Si0.5Ge0.5(100)-2×1 with one H saturating the dangling bond of each dimer atom, etch step (*Ge)GeH3 → *GeH + GeH2(g) (GeH2 leaving; once the site has reacted with 2 H2), 1.22 nm² supercell
functional: r2SCAN+rVV10
remark: may include the relief of strain in an etched pit; one random arrangement of the alloy
length of the new germanium–hydrogen bond in the reaction product: 1.54 angstrom